First-principles data

1. NbMoWPt2Si6 (space group P1), P1 configuration, 0% heteroatomic pairs: HSEsol (remark: doubtful: the average over energy may be far from the value at the Fermi level itself, and can even change the other way) electronic density of states near the Fermi level (within about 0.4 eV) 0.359 states/eV per atom
2. Ti2Pt2Se5Te3 (space group P3m1): OFR2 electronic density of states near the Fermi level (within about 0.4 eV) 0.500 states/eV per atom
3. Nb4TiSe8Te2 (space group P3m1): rev-vdW-DF2 electronic density of states near the Fermi level (within about 0.4 eV) 0.552 states/eV per atom
4. V9Cr4 (space group R-3m): hybrid DFT (HSE06) electronic density of states near the Fermi level (within about 0.4 eV) 0.626 states/eV per atom
5. Ta2Sn3S2Se8 (space group P3m1): r²SCAN+rVV10 electronic density of states near the Fermi level (within about 0.4 eV) 0.278 states/eV per atom
6. Sn3Bi2Se3Te3 (space group C2/m), +2% (010) biaxial strain: EV93 electronic density of states near the Fermi level (within about 0.4 eV) 0.297 states/eV per atom
7. CrAg2 (space group I4/mmm): hybrid DFT (HSE06) electronic density of states near the Fermi level (within about 0.4 eV) 0.274 states/eV per atom, largest normal-mode wavenumber at the simulation cell's Brillouin-zone center 180.8 cm^-1, highest spin moment of any atom 4.199 Bohr magnetons
8. Cu2ZnGeS3Te (space group Aem2): DFT (PBEsol) electronic density of states near the Fermi level (within about 0.4 eV) 0.111 states/eV per atom, energy relative to the Cm ordering 3.343 meV/atom
9. VZr5C6 (space group C2/m): DFT (LDA) electronic density of states near the Fermi level (within about 0.4 eV) 0.289 states/eV per atom
10. TaWB (space group P4/mbm): hybrid DFT (HSE06) electronic density of states near the Fermi level (within about 0.4 eV) 0.308 states/eV per atom, VRH shear modulus G 197.4 GPa, VRH-averaged elastic modulus E 486.6 GPa, C11 578.8 GPa, C12 127.3 GPa, C13 198.0 GPa
11. CrInTe4 (space group P2/m), uniaxial strain ∥ [010]: -4.5%: vdW-DF-cx electronic density of states near the Fermi level (within about 0.4 eV) 0.526 states/eV per atom, highest spin moment of any atom 2.460 Bohr magnetons
12. Zr4NiPd3Sn4 (space group Fmm2): r²SCAN+rVV10 electronic density of states near the Fermi level (within about 0.4 eV) 0.788 states/eV per atom
13. Sn2Si11C (space group Imm2): GFN1-xTB (tight binding) electronic density of states near the Fermi level (within about 0.4 eV) 0.132 states/eV per atom
14. TiAl3-type VPt3, spin polarisation off: WC electronic density of states near the Fermi level (within about 0.4 eV) 0.991 states/eV per atom
15. VCo3 (space group P6_3/mmc), -1.5% (0001) biaxial strain: DFT (r2SCAN) (remark: doubtful: the average over energy may be far from the value at the Fermi level itself, and can even change the other way) electronic density of states near the Fermi level (within about 0.4 eV) 0.792 states/eV per atom
16. ScIn2Se4 (space group Imma): DFT (PBEsol) electronic density of states near the Fermi level (within about 0.4 eV) 0.401 states/eV per atom
17. CGe11Si2 (space group R3m): GFN1-xTB (tight binding) electronic density of states near the Fermi level (within about 0.4 eV) 0.116 states/eV per atom
18. NbW3S7Se (space group P3m1), +0.75% (0001) biaxial strain: r²SCAN+D3(BJ) electronic density of states near the Fermi level (within about 0.4 eV) 0.203 states/eV per atom
19. PdPt3Ge8 (space group Pm-3m): PBEsol+SOC electronic density of states near the Fermi level (within about 0.4 eV) 0.459 states/eV per atom
20. La3Ag2NiGa2Sn (space group Imm2): r²SCAN+rVV10 electronic density of states near the Fermi level (within about 0.4 eV) 0.610 states/eV per atom, energy relative to the Amm2 ordering 4.259 meV/atom
21. triclinic CuWO4 (space group P-1), +1.2% (001) biaxial strain: DFT (r2SCAN) electronic density of states near the Fermi level (within about 0.4 eV) 0.355 states/eV per atom, total energy per atom referenced to zero strain 2.051 meV/atom, average in-plane stress (tensile positive) 2.654 GPa
22. V2Ti3Si4 (space group P2_1/c): DFT (PBEsol) electronic density of states near the Fermi level (within about 0.4 eV) 0.521 states/eV per atom
23. Bi3RuFe2O9 (space group P-3m1): DFT (PBEsol) electronic density of states near the Fermi level (within about 0.4 eV) 0.592 states/eV per atom, spin polarisation of the electronic states near the Fermi level -46.09 %, highest spin moment of any atom 2.577 Bohr magnetons
24. Sc3CoGaAl2SnGe (space group Ima2): DFT (r2SCAN) electronic density of states near the Fermi level (within about 0.4 eV) 0.369 states/eV per atom